DFT results

Calculations on ordered KGe0.5Sn0.5Bi (P3m1) with TASK yield a calculated E_gap of 0.40 eV.